Calculated properties

Compound  Case  Method  Remark  Mean O 1s ΔBE (initial state, same atoms, defective minus defect-free) [eV]
amorphous InGaZnO4 (cooled at 270 K/ps)  22 non-hydroxyl O atoms (those within 4 Å of the defect) at an O vacancy holding two H (charge +2; as one H on metal and a hydroxyl; the missing O was bonded to 1 In, 1 Ga and 2 Zn; nearest metals Ga at 1.8 Å, Zn at 2.1 Å, In at 2.3 Å, Zn at 2.5 Å and Zn at 3.3 Å)  r²SCAN  not checked against measurements; a learned potential made the glass; without the cell's charged background, about 0.2 eV higher per unit of positive charge  0.07